Computed values

Within r2SCAN, La1 Mn1 Ni1 Si2 (I-4m2) is found to have an interband imaginary permittivity ε″ at 0.5 eV of 28, an interband imaginary permittivity ε″ at 0.75 eV of 22, an interband imaginary permittivity ε″ at 1 eV of 17, an interband imaginary permittivity ε″ at 1.25 eV of 15, an interband imaginary permittivity ε″ at 1.5 eV of 18 and an interband imaginary permittivity ε″ at 2 eV of 17.
Ca5 Cr1 N5 (Pbcm) was studied in r2SCAN, where its electron DOS effective mass equals 8.0 m_e, its conduction-band effective DOS at room temperature equals 5.7e+20 cm⁻³, its energy of the next same-spin conduction band above the lowest conduction band equals 0.00 eV, its mh* equals 7.7 m_e, its hole density-of-states effective mass equals 8.6 m_e and its valence-band effective DOS at room temperature equals 6.3e+20 cm⁻³.
Al3 La1 Zn2 (C2/m) was studied in r2SCAN, where its E_f equals -0.34 eV per atom.
FrRhF4 (C2/c) was studied in r2SCAN, where its valence-band separation Ev1 − Ev2 equals 0.00 eV.
Co1 Ru1 Si1 (P4/nmm) was studied in r2SCAN (remark: metallic, and in good metals electrons carry most of the heat), where its ratio of bulk modulus to shear modulus equals 2.69, its longitudinal elastic wave velocity (vl) equals 6.30 km/s, its transverse acoustic velocity equals 3.14 km/s, its average acoustic velocity equals 3.53 km/s, its θD equals 456 K and its lower limit of lattice thermal conductivity equals 1.3 W/(m·K).
Sc4AgZn2Ga (R-3m) was studied in r2SCAN, where its Fermi-level density of states equals 0.67 per eV per atom.
Within r²SCAN+rVV10, CsCuCl3 (P6122) is found to have an electron effective mass in the ab plane of 21 m_e and an effective electron mass in the c direction of 11 m_e.
Within r2SCAN, F8 Ra2 Re1 (C2/m) is found to have a dNN(Re–F) of 1.94 Å and a dNN(Ra–F) of 2.64 Å.
Cu2 F6 Fe1 (P2₁/c) was studied in r²SCAN+U, where its mh* (22° from a*) equals 4.6 m_e and its hole effective mass along the b axis equals 19 m_e.
Within HSE06, Rb3YPu2Te6 (C2/m) is found to have a calculated minimum direct band gap of 1.96 eV.
Au2 O6 S1 (Pc) was studied in r2SCAN, where its Au 5d PDOS per atom integrated over occupied states equals 8.8, its gold 5d band centre (filled states only, valence band top at zero) equals -3.90 eV, its S 3p PDOS per atom integrated over occupied states equals 1.2, its sulfur 3p band centre (filled states only, valence band top at zero) equals -7.91 eV, its O 2p PDOS per atom integrated over occupied states equals 4.8 and its oxygen 2p band centre (filled states only, valence band top at zero) equals -4.15 eV.
Within r2SCAN, Pd3 Sr1 Te1 (I4mm) is found to have a calculated electronic band gap of 0.00 eV.
Fe6PdPt5 (Immm) was studied in r2SCAN, where its Vzz(Pd) equals 4.69 ×10²¹ V/m², its η of the EFG at Pd equals 0.12, its Pd quadrupolar coupling constant CQ (absolute value) equals 74.9 MHz and its Pd NQR frequency ν_NQR (highest line) equals 22.4 MHz.
Within r²SCAN+U, Co1 Cu2 O5 Si1 (C2/m) is found to have a pressure coefficient of the band gap dE_g/dP of 1.3 meV/GPa, a calculated dE_g/d ln V of -0.15 eV, a calculated hydrostatic deformation potential of the lowest direct gap (dE/d ln V) of -0.11 eV, a fractional change in magnetic moment per fractional change in volume of 0.07 and a modulus of hydrostatic compression of 117 GPa.
Within r2SCAN, In2 Ta1 Ti1 (P4/mmm) is found to have an E_f of -0.07 eV per atom.
LaRhPtIn (P-3m1) was studied in r2SCAN, where its ε′(633 nm) equals -1.4 and its imaginary part of the dielectric constant at a wavelength of 633 nm equals 16.
Within r2SCAN, Al12 Ca1 Pd6 (R-3m) is found to have a reflectance (λ = 450 nm) of 59 %, a reflectance (λ = 550 nm) of 61 %, a reflectance (λ = 633 nm) of 59 % and a reflectance (λ = 650 nm) of 60 %.
Fe1 Ge4 Ni15 (P4/mmm) was studied in r2SCAN, where its net spin moment equals 0.33 μB/atom.
Within r2SCAN, Ca2MgZn4Al3 (P-4m2) is found to have a calculated electronic band gap of 0.00 eV.
In1 Rh3 Y2 (P-3m1) was studied in r2SCAN, where its worst-axis resistivity scaling figure of merit ρ0 × λ equals 29.2 ×10⁻¹⁶ Ω m².
Cu1 Ge4 Ni1 Sr2 (Amm2) was studied in r2SCAN, where its worst-axis resistivity scaling figure of merit ρ0 × λ equals 29.9 ×10⁻¹⁶ Ω m².
Rh1 Sc6 Zn3 (P2₁/m) was studied in r2SCAN, where its Vzz(Rh) equals -5.93 ×10²¹ V/m² and its η of the EFG at Rh equals 0.61.
Within r²SCAN+rVV10, Ag1 Ba1 S4 V1 (P2₁/m) is found to have an average partial charge on silver by Bader partitioning of 0.47 e, an average partial charge on barium by Bader partitioning of 1.53 e, an average partial charge on vanadium by Bader partitioning of 1.58 e and an average partial charge on sulfur by Bader partitioning of -0.90 e.
Ce2 Li3 Mn1 Se6 (C2/m) was studied in r2SCAN, where its atomic volume equals 23.2 A^3/atom.
CsRbCo2Cl6 (C2/c) was studied in r²SCAN+U+rVV10, where its Rb quadrupolar coupling constant CQ (absolute value) equals 6.24 MHz, its Rb NQR frequency ν_NQR (highest line) equals 3.22 MHz, its Vzz(Co) equals 1.74 ×10²¹ V/m², its η of the EFG at Co equals 0.50, its Co quadrupolar coupling constant CQ (absolute value) equals 17.7 MHz and its Co NQR frequency ν_NQR (highest line) equals 3.69 MHz.
Within r2SCAN, Ir2 La3 Y2 (C2/m) is found to have an interband imaginary permittivity ε″ at 3 eV of 13 and an interband imaginary permittivity ε″ at 5 eV of 7.2.
Within r2SCAN, MnRh5Pt6 (Immm) is found to have an average QTAIM atomic volume of Mn of 9.5 Å^3, an average QTAIM atomic volume of Rh of 13.7 Å^3 and an average QTAIM atomic volume of Pt of 16.1 Å^3.
Sc3 Zn5 (I4/mmm) was studied in r2SCAN, where its average QTAIM atomic volume of Sc equals 11.9 Å^3 and its average QTAIM atomic volume of Zn equals 20.1 Å^3.
H1 K3 Po1 (Pm-3m) was studied in r2SCAN, where its r2SCAN band gap before spin-orbit correction equals 3.16 eV.
Within r²SCAN+rVV10, Ge1 K1 S3 Tl1 (C2/m) is found to have an average QTAIM atomic volume of K of 22.2 Å^3, an average QTAIM atomic volume of Tl of 30.4 Å^3, an average QTAIM atomic volume of Ge of 12.8 Å^3 and an average QTAIM atomic volume of S of 32.4 Å^3.
Within r²SCAN+U, Ni13 O42 Sr18 (P1) is found to have a ΔE to next VB (same spin) of 0.01 eV and a separation of the valence-band edges of the two spin channels of 0.01 eV.
Within r²SCAN+rVV10, K4 Np3 Se8 Tl1 (R-3m) is found to have an absolute local spin moment on Np including SOC of 3.21 μ_B.